Computed values

Formula, Space group, System, Theory, Remark, Result
monoclinic Pb₄SeTe₃, Pm, "antimony-for-lead substitution (Sb(Pb)) (site 3 of 4), 1 in 16", HSE06, -, calculated maximum gap around the Fermi energy 0.523 eV; calculated occupied-unoccupied gap 0.000 eV
YAsO, Imm2, -, SevenNet-l3i5 (machine-learned potential), -, volume 18.8 Å^3/atom
tetragonal HfPdCu, I4mm, "(110) facet, 9.5 Å film", BEEF-vdW, -, work function φ 4.40 eV
InSb2Te2Se2, P2/m, -, MS1, -, average DOS within approximately ±0.4 eV of the Fermi level 0.344 states/eV per atom
monoclinic V₂CuGa, P2₁/m, "(010) facet, 9.4 Å film", PBEsol, -, E_surf 2.18 J m-2
LaNiSiN, P4/nmm, "neutral La vacancy, 32-atom cell, from the pure elements", HSE06, doubtful: it includes the strain energy of another functional's geometry, formation enthalpy 4.85 eV
orthorhombic MoPt, Pmma, "(110) facet, 7.0 Å film", LDA, -, calculated E_gap 0.00 eV
monoclinic Sc₂InN₃, P2/m, "mercury-for-indium substitution (Hg(In)), 1 in 4", HSE06, doubtful: it includes the strain energy of another functional's geometry, ΔE_sub 3.57 eV
Ni2Mo3O8, P63mc, "Bi substituting for Ni (6-fold site), 1 in 4", PBEsol, "doubtful: the cells may differ in a second way, such as a distortion that only some of them made, so their differences needn't come from the stated change", unit-cell edge length a 5.719 Å; lattice parameter c 10.55 Å; average distance from the dopant site to its 6 nearest neighbors 2.366 Å; volume change per atom 8.197 %
orthorhombic Si₃GeC₂, Cmc2₁, -, LDA, -, volume 13.0 Å^3/atom
monoclinic MgAg₂SiTe₂S₂, C2, -, optB88-vdW, -, ΔEf -0.49 eV atom⁻¹
rhombohedral MnFeBr₄, R3̄m, "neutral hydrogen in an interstitial position (Hᵢ), 24-atom cell", HISS, -, total spin moment per cell 35 μB; largest atomic spin magnetic moment 4.677 μB